Simulation summary

With LAK on r2SCAN geometries, we obtain for an O atom (bonded to 2 In and 2 Zn at 1.94 to 2.20 Å) in InGaZnO4 quenched into the amorphous state at 270 K ps⁻¹ (no defects, quench #4) (remark: such values missed their lab check; a learned potential made the glass; the sign means little, as η is near 1) a ¹⁷O NMR quadrupolar coupling parameter C_Q of 2.44 MHz. Calculations on V_O–H complex near the a-HfO2/a-InGaZnO4 interface (d_int = 5.7 Å (in a-HfO2, from interface #1)) with HISS (remark: one site in one model; a lower structure may be missing; the passivant doesn't stay bonded at the defect; includes a wider rearrangement of the stack; not checked against measurements) yield a reaction energy of passivation with H2 as the atomic reservoir, E_F at midgap of amorphous InGaZnO4 (negative if exothermic) of -2.55 eV. With r2SCAN, we obtain for the (22-45) twin boundary in WC-type MoP a shortest Mo–Mo interatomic distance of 2.82 angstrom, a shortest Mo–P interatomic distance of 2.33 angstrom and a shortest P–P interatomic distance of 2.42 angstrom. With r2SCAN, we obtain for an extra N atom in amorphous TiSi (in one cell, at the highest saddle of the easiest endless path, with nearby atoms Ti 1.93, Si 1.95, Si 2.01, Ti 2.02, Ti 2.04 Å away, without zero-point energy) (remark: not checked against measurements; for H in metallic glasses such barriers are mostly above the measured ones; a learned potential made the glass) an activation energy of permeability (per atom, from N2 gas) of 0.10 eV. Calculations on cubic TiCr2 intermetallic in Fd-3m, no. 227 with PBEsol (remark: not checked against measurements) yield a ρλ at constant λ of 12.1 ×10⁻¹⁶ Ω m². Calculations on a C atom (bonded to H, 2 C and Ru, and to Zr of the surface) of intact adsorbed Ru(EtCp)2 on clean monoclinic ZrO2(-111) surface (surface coverage 0.75 nm⁻²) with r2SCAN on r2SCAN+rVV10 geometries yield a Q_Bader of C (ground state) of -0.25 e, a Bader charge of C with the core hole (hole charge included) of -1.28 e and a Bader electrons gained by the adsorbate upon core-hole creation (overestimates the charge transfer) of 0.11. Calculations on a Si dangling bond (backed by two Si and one Ge, a centre of the Pb family) near the interface of SiO2 on Si0.75Ge0.25(001) strained to Si (0.9 Å into the Si0.75Ge0.25 from interface 1) with r2SCAN (remark: one site in one model; shallow levels aren't counted) yield a thermodynamically stable charge state for E_F at the Si0.75Ge0.25 valence band maximum of 0.00 e and a q(E_F = E_CBM), Si0.75Ge0.25 of -1 e. With r2SCAN, we obtain for AlN in the flat-layer P6_3/mmc-type hexagonal structure (planarity imposed), 8.33% of cation sites occupied by Gd (-3% biaxial strain relative to the wurtzite phase's (0001) plane, one Al44Gd4N48 SQS cell) (remark: not checked against measurements) a ΔE relative to the wurtzite film of 632.0 meV per formula unit. With transition-state theory on ωB97M-V//r2SCAN+rVV10, we obtain for bis(tert-butylimido)bis(dimethylamido)molybdenum adsorbed on a full inhibitor layer of butylphosphonic acid (bound by BuPO3H2 + OH* → PC4H10O3* + H2O; 5.4 per nm²) on a-Al2O3 (7.2 OH/nm²) (surface cell area 1.11 nm²) (remark: not checked against measurements; crowded by its periodic images; one patch of a glass that a learned potential made; the reference layer relaxed to a lower form; the slab has a lower form; with estimated vibrations) a log10 of the first-order rate constant for molecular desorption in s⁻¹ at 150 °C of 10.2 and a log10 of the first-order rate constant for molecular desorption in s⁻¹ at 250 °C of 12.0. With RPBE ΔSCF on r2SCAN+rVV10 geometries, we obtain for an F atom (bonded to C; F-C 1.35 Å; one of 3 alike) of intact adsorbed hexafluoroacetylacetone (enol) on adsorbate-free Ru(0001) (surface coverage 0.99 nm⁻²) (remark: not checked against measurements) a core-level F 1s binding-energy shift (relative to F bonded to C in gaseous Hhfac, 1.35 Å from its heavy neighbour, after adding the adsorbate-free surface's work function) of -2.22 eV. With HSE06 on r2SCAN geometries, we obtain for an O atom (of a hydroxyl; neighbours In at 2.21 Å (which has 6 O), In at 2.33 Å (6 O), In at 2.44 Å (5 O); H at 1.005 Å; 1.01 Å from the defect) at interstitial H (charge +1; as a hydroxyl; nearest metals In at 2.5 Å, In at 2.6 Å, In at 2.7 Å, In at 2.7 Å and In at 3.0 Å) in amorphous oxide with a metal composition of In:Ga:Zn = 5:1:3 (remark: such values missed their lab check; a learned potential made the glass) a ¹⁷O NMR quadrupolar coupling parameter C_Q of -3.71 MHz and an EFG asymmetry parameter η of 0.47. Calculations on rutile TiO2–ZrO2 with (110) superlattice ordering (alternating layers 3 and 1 cation planes thick, no external stress, space group Pm, ideal rutile setting with a ≤ b) with PBEsol on r2SCAN+rVV10 geometries (remark: this method missed its lab check; the rutile cell can't hold a distortion that may lower it; functionals give different space groups) yield an ε_∞ along a of 6.13, a high-frequency dielectric constant along b of 6.13 and a clamped-ion dielectric constant in the c direction of 7.40. Calculations on the band of the O-H stretch of hydrogen-bonded OH bonded to Si (the highest in wavenumber of 3 such; one mode per cell) at the reacting site before the step O-H* + O-Hf(C5H5)(NMe2)2* → (O)2Hf(C5H5)(NMe2)* + HNMe2 (earlier: HfCp(NMe2)3 binds at O-H and loses NMe2 as HNMe2) on amorphous SiO2 with a surface OH density of 4.1 nm⁻² (1.5 nm² surface cell) with r2SCAN+rVV10 (remark: one small patch, and a learned potential made the glass) yield an avg. bond length (stretching bonds) of 0.976 angstrom, a bond-parallel Cartesian force constant k_∥ between the two bonded atoms of 42.8 eV/Å² and a H···O hydrogen-bond length of 1.91 angstrom. With optB88-vdW//rev-vdW-DF2, we obtain for the reaction NH3* + O* → NH2* + OH* on Al-terminated RuAl(100) (remark: the same calculation in rev-vdW-DF2 missed its lab check; a lower minimum lies just before the saddle; the top lies below the separated reactants or products) an E_a relative to separately adsorbed reactants of -0.20 eV. Calculations on NHN* dissociation to N2* + H* at the (211) surface of iridium with RPBE//rev-vdW-DF2 yield a barrier height from the adsorbed reactant to the transition state of 0.96 eV. With PBE0-D3(BJ)//ωB97X-D3(BJ), we obtain for gaseous Zn(OH)(iPr-amd) (name: (N,N'-diisopropylacetamidinato)(hydroxo)zinc) (remark: not checked against measurements; the ion is at best metastable) a VDE of the anion of 0.90 eV. Calculations on an O atom (bonded to 3 Hf at 2.04 to 2.12 Å; 4.3 Å into the monoclinic HfO2(010) from the electrode's outer plane) in a stack of monoclinic HfO2(010) between W(110) electrodes with r2SCAN ΔSCF (remark: atoms' shifts narrowly missed their lab check; one small model of the interface; the shift's zero is unsure by a few tenths of an eV) yield an O 1s BE shift (reference: mean peak position in monoclinic HfO2(010), 3–5.5 Å from the metal) of -0.30 eV. Calculations on an In atom (neighbours O at 2.11, 2.17, 2.19, 2.26 and 2.35 Å; H at 1.83 Å; nearest metal In at 3.03 Å; 1.83 Å from the defect) at an O vacancy holding one H (charge +1; as H on metal; the missing O was bonded to 3 In; nearest metals In at 2.0 Å, In at 2.5 Å, Zn at 2.8 Å, In at 2.9 Å and In at 3.3 Å) in amorphous oxide with a metal composition of In:Ga:Zn = 4:2:3 with r2SCAN (remark: not checked against measurements; a learned potential made the glass; without the cell's charged background, about 0.2 eV higher per unit of positive charge; with the core hole its sign may differ) yield an In 1s XPS binding energy shift (initial-state approximation) referenced to the mean of all In sites in the defect-free film of -0.09 eV and an initial-state indium 1s core-electron binding energy minus that of the same atom without the defect of 0.34 eV. With LAK on r2SCAN geometries, we obtain for Nb-substituted InGaZnO4 (R3m, 11.1% of the Zn sublattice, 1.4×10²¹ cm⁻³) (Ga and Zn ordered into separate layers, periodic impurities in the neutral charge state, lattice vectors from r2SCAN before doping, SOC off) (remark: the same calculation in HSE06 missed its lab check) a Burstein–Moss shift ΔE_BM (undoped host, rigid bands, same electron concentration) of 1.323 eV, an optical mass m_opt of the unperturbed host bands filled to the same electron concentration of 0.466 mₑ and a rigid-band unscreened plasma energy of the pristine host at equal electron density of 2.01 eV. Calculations on an isolated pair of neutral Si and Tl atoms (lowest electronic state found) with scalar-relativistic r2SCAN yield a ΔE from the lowest to the next-lowest electronic configuration found at R = 0.45 Å of 0.76 eV, a ΔE from the lowest to the next-lowest electronic configuration found at R = 0.5 Å of 0.41 eV, a ΔE from the lowest to the next-lowest electronic configuration found at R = 0.6 Å of 0.69 eV, a ΔE from the lowest to the next-lowest electronic configuration found at R = 0.9 Å of 0.14 eV, a ΔE from the lowest to the next-lowest electronic configuration found at R = 1 Å of 0.85 eV and a ΔE from the lowest to the next-lowest electronic configuration found at R = 1.8 Å of 0.56 eV. With optB88-vdW//r2SCAN+rVV10, we obtain for H2O adsorbed on a full inhibitor layer of acetic acid (bound by AcOH + OH* → C2H3O2* + H2O; 3.9 per nm²) on a-Ta2O5 (4.7 OH/nm²) (surface cell area 1.27 nm²) (remark: r2SCAN+rVV10 missed its lab check on layers' densities and losses; includes a rearrangement of the surface; one patch of a glass that a learned potential made; the reference surface relaxed to a lower form; the slab has a lower form) an adsorption energy for molecular (undissociated) adsorption, negative if favorable of -1.08 eV. Calculations on self-trapped holes (a peroxide at charge +2) in amorphous In-Ga oxide (In:Ga = 1:1) (on atoms within a few Å of an O site at the top of the valence band, originally bonded to Ga at 1.85 Å, In at 2.02 Å, In at 2.22 Å, Fermi level at the conduction band minimum, against the perfect film) with r2SCAN (remark: a learned potential made the glass; not checked against measurements, and a related check on crystals missed; a single hole may be bound too weakly; one site in one model; the holes would rather be in the valence band) yield a ΔE_f (charge +1) of 1.63 eV. Calculations on C_{O} in polar orthorhombic hafnia in Pca21, no. 29 (charge +3, spin 1/2, on the O site with 4 Hf at a mean 2.18 Å, about C1 symmetry, nucleus: Hf with 6 O at 2.05 to 2.18 Å and 1 C at 2.35 Å, 2.35 Å from the atom with the most spin) with PBEsol on HSE06 geometries (remark: the electron may be partly the host's own) yield a spin-up minus spin-down electron count in the atom's Voronoi cell of 0.062 electrons. Calculations on the oxidative reaction of CH3C(O)OOH with the Si–H bond of Si(SiH3)2(OH)–H (a molecular model of silicon) in aqueous medium (3 additional explicit water molecules, 1 M etchant, single-step oxidation, alternative to the lowest pathway found) with PBE0-D3(BJ)/SMD//B3LYP-D4 (remark: this method missed its lab check) yield a free energy of activation ΔG_act (25 °C, max. rise from reactants or any prior minimum) of 99.1 kJ mol⁻¹. Calculations on one H2O molecule in amorphous SiOCN with 11% H (modelled as Si40O40N18C10H14) with transition-state theory on PBE0-D3(BJ) on r2SCAN+rVV10 geometries (remark: not checked against measurements; the glass is a bond-switching model; for the intact gas, which may also react with the glass; uncertain by an order of magnitude or more; a real film may be far more permeable; in some cells the top is approximate, as no saddle converged) yield a log10 of the permeability coefficient in mol/(m·s·Pa) at infinite dilution and 200 °C, median over 5 simulation cells of -16.9 and a log10 of the permeability coefficient in mol/(m·s·Pa) at infinite dilution and 400 °C, median over 5 simulation cells of -16.3. Calculations on an O atom (bonded to 3 Ga; 3.72 Å from the defect) at an O vacancy holding one H (charge -1; as H on metal; the missing O was bonded to 3 Ga; nearest metals Ga at 1.7 Å, Ga at 1.9 Å, Ga at 2.2 Å, Ga at 2.7 Å and Ga at 3.2 Å) in Ga2O3 in the amorphous phase with HSE06 on r2SCAN geometries (remark: such values missed their lab check; a learned potential made the glass; metals trap two of the electrons, and in HSE06 such forms are almost never as stable as charge +1) yield a ¹⁷O NMR quadrupolar coupling parameter C_Q of 7.47 MHz. With optB88-vdW//r2SCAN+rVV10, we obtain for the reaction Hf(NMe2)4 → Hf(NMe2)3* + NMe2* (Hf(NMe2)4 = tetrakis(dimethylamido)hafnium) at a full inhibitor layer of methanesulfonic acid (bound by MeSO3H → CH3SO3* + ½ H2; 6.1 per nm²), less one molecule per cell, on clean tungsten (110) surface (surface cell area 1.48 nm²) (remark: not checked against measurements; a lower path may exist; from a constrained structure, not a true saddle; the inhibitors move aside, over an unknown barrier) a TS energy relative to separated reactants of 2.55 eV and an E_TS(inhibited) − E_TS(uninhibited), each at its best site of 5.52 eV. Calculations on a surface O atom (bonded to 3 Ti; accepting an H bond from N; 0.1 Å below the adsorbate-free surface's top heavy atom) beside reacted NEt3 (turned into C6H16N (with H from the slab, with no bond to the surface)) on TiN(111) with a complete O monolayer at the would-be N positions and 1/3 ML of H bound to O (surface coverage 1.08 nm⁻²) with r2SCAN ΔSCF on r2SCAN+rVV10 geometries (remark: its lab check passed, but had no case like this; an idealized termination; other products may be lower; the hole is probably overscreened in this small cell) yield an O 1s core-level binding energy relative to E_F (calibrated against one experimental peak) of 530.48 eV. Calculations on CaAg2Ge2 in I4/mmm with LAK (remark: not checked against measurements) yield a specific Sharvin conductance, (001) plane of 0.539 ×10¹⁵ S/m², a specific Sharvin conductance, (100) plane of 0.421 ×10¹⁵ S/m², a specific Sharvin conductance, (110) plane of 0.441 ×10¹⁵ S/m², a specific Sharvin conductance, (101) plane of 0.447 ×10¹⁵ S/m², a specific Sharvin conductance, (111) plane of 0.445 ×10¹⁵ S/m² and an orientation-averaged ballistic conductance per unit area of 0.473 ×10¹⁵ S/m². Calculations on the gas-phase dissociative electron attachment e⁻ + AsH2(NHtBu) → AsH(NHtBu)⁻ + H with CCSD(T)//ωB97X-D3(BJ) (remark: not checked against measurements) yield a thermochemical onset at 0 K of 1.92 eV. Calculations on B19 MoRh in Pmma, no. 51 (c > a > b) with r2SCAN (remark: the lattice has imaginary phonons at 295 K in one or more functionals) yield a lattice parameter a of 4.405 angstrom, a length of lattice vector b of 2.735 angstrom and a lattice parameter c of 4.809 angstrom. Calculations on gaseous CH2I2 (name: diiodomethane) with CCSD(T)//ωB97X-D3(BJ) (remark: not checked against measurements; not a one-electron transition, so may not be a spectrum's first strong band) yield an anion VDE (anion is a weakly bound complex of fragments) of 3.23 eV.